Computed values

1. Ga2Zn3Pt3 (Pmm2): SevenNet-l3i5 (machine-learned potential) cell volume per atom 15.2 Å³/atom